Q: What does HSE06+D3 give for C8H6O2 (space group P21/c)?
A: The mean distance from the O site to its 2 nearest neighbours is 1.361 Å.

Task: estimate the DFT-r2SCAN result for Fr4Mg2Se3O (space group Cm).
Answer: mean distance from the O site to its 2 nearest neighbours 1.941 Å